Simulation summary

According to PBEsol, ZrSnS4 (space group P-4m2) (-1% uniaxial strain along [001]) has a volume of 22.9 Å³ per atom.

According to r2SCAN+rVV10, AuSnBi (space group I4mm) has a density of states within about 0.2 eV of the Fermi level of 0.410 states/eV per atom.

According to r2SCAN, tetragonal Cu2Ti2GeSiSb2 (space group P-4m2, #115) (on the lattice of Zr2Cu2GeSiSb2) has a density of states within about 0.2 eV of the Fermi level of 0.310 states/eV per atom, a shear modulus (Hill average) of 37.02 GPa, a Young's modulus (Hill average) of 94.02 GPa, an elastic constant C11 of 128.0 GPa, an elastic constant C12 of 43.39 GPa and an elastic constant C13 of 47.62 GPa.

According to r2SCAN, tetragonal VTiF6 (space group I4/mmm, #139) (on the lattice of ZrVF6) has a mean distance to the nearest neighbour of 1.957 Å and a mean distance from the Ti site to its 6 nearest neighbours of 1.931 Å.

At the r2SCAN level, monoclinic Co4V3TaGe4 (space group Cm, #8) shows a calculated band gap of 0.00 eV.

According to MEAM (force field), hcp nickel has a shear modulus (Hill average) of 94.71 GPa, a Young's modulus (Hill average) of 243.1 GPa, an elastic constant C11 of 335.0 GPa, an elastic constant C12 of 139.3 GPa, an elastic constant C13 of 92.13 GPa and an elastic constant C33 of 367.1 GPa. In the lab, Ni (Fm-3m) shows a shear modulus of 76 GPa (electroformed) and a Young's modulus of 210 GPa (298 K).

According to PBEsol, tetragonal GaHgIr2 (space group P42/mmc, #131) (remark: doubtful: two programs disagree under PBEsol) has an energy relative to the Fm-3m order of -57.74 meV/atom.

At the PBEsol level, Ti3CrN4 (space group R-3m) shows a net moment of 0.25 μB per atom.

According to r2SCAN+rVV10, tetragonal AuNiZrSi2 (space group I-4m2, #119) (on the lattice of ZrNiCuSi2) has a calculated band gap of 0.00 eV.

According to r2SCAN, tetragonal RhSr2H5 (space group I4mm, #107) has a shear modulus (Hill average) of 30.24 GPa, a Young's modulus (Hill average) of 74.05 GPa, an elastic constant C11 of 78.87 GPa, an elastic constant C12 of 32.19 GPa and an elastic constant C13 of 21.61 GPa.

According to rev-vdW-DF2, Zr2NbSe2Te4 (space group P3m1) has an energy of formation of -0.88 eV per atom.

At the MGGAC level, trigonal In3BAs2Sb2 (space group P3m1, #156) shows a density of states within about 0.2 eV of the Fermi level of 0.082 states/eV per atom.

According to HSE06, rhombohedral Al2MnGeO6 (space group R3, #146) has a shear modulus (Hill average) of 113.1 GPa, a Young's modulus (Hill average) of 290.1 GPa, an elastic constant C11 of 416.4 GPa, an elastic constant C12 of 173.9 GPa, an elastic constant C13 of 113.5 GPa and an elastic constant C33 of 376.6 GPa.

According to PBEsol, Cu2Al2SeTe3 (space group C2) has an energy of formation of -0.36 eV per atom.

At the r2SCAN level, tetragonal Ni5Co3 (space group P4/mmm, #123) shows an energy of formation of -0.02 eV per atom.

According to r2SCAN, monoclinic TiZrGeSi3 (space group C2, #5) (+1.2% uniaxial strain along [001]) has a lattice constant a of 5.010 Å, a lattice constant b of 8.573 Å, a lattice constant c of 5.124 Å, a density of 5.155 g/cm³, a mean distance to the nearest neighbour of 2.629 Å and a shortest distance from Ge to its first shell of neighbours of 2.608 Å.

According to HSE06, tetragonal Mo2CaBaO8 (space group I-4, #82) has a calculated smallest direct gap of 5.143 eV and a median energy of the optical transitions of 9.328 eV.

At the HSE06 level, FeBi2F8 (space group C2/m) shows a calculated band gap of 3.15 eV.

According to CHGNet 0.3.0 (machine-learned potential), A15 AuV3 (space group Pm-3n, #223) (-1% uniaxial strain along [110]) has an energy relative to the unstrained cell of 0.196 meV/atom and a uniaxial stress, positive in tension of -0.580 GPa.

According to LDA, monoclinic C7H4Br2O (space group P21/m, #11) has a hole mass (harmonic mean over directions) of 1.271 m_e.

At the r2SCAN level, monoclinic Ru3Si4 (space group C2/m, #12) (on the lattice of Ni3Si4) shows a density of states within about 0.2 eV of the Fermi level of 0.357 states/eV per atom.

According to HSE06, monoclinic Bi2SbS2 (space group C2/m, #12) (+4.5% biaxial strain in the (001) plane) has a lattice constant a of 12.16 Å, a lattice constant b of 4.365 Å, a lattice constant c of 12.66 Å, a density of 6.625 g/cm³, a mean distance to the nearest neighbour of 2.614 Å and a shortest distance from Sb to its first shell of neighbours of 2.830 Å.

According to r2SCAN, orthorhombic PtNb3Ta2 (space group Cmmm, #65) has a density of states within about 0.2 eV of the Fermi level of 0.804 states/eV per atom, a shear modulus (Hill average) of 64.80 GPa, a Young's modulus (Hill average) of 176.1 GPa, a Poisson's ratio (Hill average) of 0.359, a longitudinal speed of sound in a polycrystal of 4.706 km/s and a transverse speed of sound in a polycrystal of 2.210 km/s.

At the PBEsol level, tetragonal Ni2LaSi2N (space group P4/mmm, #123) shows a volume of 13.8 Å³ per atom.